DFT results

Within MACE-MPA-0 (machine-learned potential), a neutral O vacancy (site 6 of 8) in Be2Al3GaO8 (Pm) (42-atom cell, from the pure elements) is found to have a ΔEf of 7.44 eV. Within WC, a neutral H vacancy in LuSH (P4/nmm) (24-atom cell, from the pure elements) (remark: doubtful: it includes the strain energy of another functional's geometry) is found to have a ΔEf of 1.38 eV. Within PBEsol, CuPt-type GaInP₂ is found to have a lattice parameter a of 3.998 Å, a cell parameter along the c axis of 19.68 Å, a mass density of 4.507 g/cm3, a mean distance to the closest neighbouring atom of 2.402 Å and a min. internuclear distance of 2.347 Å. A (001)-oriented surface of Co₃Ir₂ (Immm, #71) (slab thickness = 6.5 Å) was studied in PBE, where its E_surf equals 2.69 J/m^2. GaIn₃Sb₄ (P4̄3m, #215) was studied in LDA, where its ΔHf equals -0.08 eV/atom. Hg replacing In in ScGaInSb₃ (I4mm, #107) (sublattice concentration 1/5) was studied in r²SCAN+rVV10, where its substitution energy E_sub equals 0.58 eV. Within PBEsol, a two-dimensional structure of YOCl is found to have a lattice parameter a of 3.733 Å, a mean distance to the closest neighbouring atom of 2.468 Å, a geometric thickness (center to center of the outermost atoms) of 5.235 Å and an average distance between Y and its 4 nearest neighbours of 2.192 Å. Within r2SCAN, the (010) surface of monoclinic NaOH (P21/m) (10.1 Å film) (remark: doubtful) is found to have a calculated band gap Eg of 3.30 eV. Within LDA, W₄GaInCu₂O₁₆ (C2, #5) is found to have a harmonic mean of the directional hole effective masses of 1.982 m0. Within PBE, In2GaAl3P3N3 (Cm) is found to have a harmonic mean of the directional hole effective masses of 0.443 m0 and an enthalpy of mixing ΔH_mix from the P31m end members In₂GaAl₃N₆ and In₂GaAl₃P₆ of 87.57 meV per atom. A (110)-oriented surface of NbBiTe₄ (Imma, #74) (slab thickness = 11.4 Å) was studied in rev-vdW-DF2, where its work function equals 5.12 eV. Within WC, a (010)-oriented surface of BiSbSeTe₂ (Cm, #8) (slab thickness = 4.2 Å) is found to have an ionization potential of 4.82 eV.